With hybrid DFT (HSE06), we obtain for InAl3N4 [R3m] a theoretical smallest direct gap of 2.457 eV.

With PBE0, we obtain for orthorhombic BaAl₂Te₂Se₂ [Pnc2] a theoretical smallest direct gap of 3.821 eV.